| Compound | Space group | Functional | Remark | Highest phonon wavenumber at q = 0 (without LO–TO splitting) [cm⁻¹] |
|---|---|---|---|---|
| B2 AlNi | - | PET-OMat-S (machine-learned potential) | without LO-TO splitting | 293 |
| orthorhombic ZnB4In | No. 47 | SevenNet-0 (machine-learned potential) | doubtful: it relaxed to a cell whose proportions differ from the given one's by over 8%; without LO-TO splitting | 910 |